Simulation summary

compound, symmetry, system, method, result
triclinic CdSnGeAsP, "P1, triclinic", holes in the valence band, HSE06 + spin-orbit coupling, Seebeck coefficient at 600 K (doping 1e+18 per cm³) -51 μV/K; Seebeck coefficient at 600 K (doping 1e+19 per cm³) 8 μV/K; Seebeck coefficient at 600 K (doping 1e+20 per cm³) 134 μV/K; Seebeck coefficient at 600 K (doping 1e+21 per cm³) 59 μV/K
skutterudite CoAs₃, -, holes in the valence band, HSE06 + spin-orbit coupling, Seebeck coefficient at 600 K (doping 1e+18 per cm³) 314 μV/K; Seebeck coefficient at 600 K (doping 1e+19 per cm³) 150 μV/K; Seebeck coefficient at 600 K (doping 1e+20 per cm³) 50 μV/K